| compound | space group | case | theory | remark | longitudinal force constant Φ$_{L}$(Y–C) for the 2 C atoms nearest to Y [eV/Å²] | spring constant for stretching between yttrium and the 3rd to 4th closest carbon atoms [eV/Å²] |
|---|---|---|---|---|---|---|
| carbon (C) | Fd-3m | substitutional Y dopant (Y$_{C}$), neutral charge state with 1 unpaired electron | r2SCAN | rough, as a distortion around the defect is nearly unstable | 25.1 | 24.4 |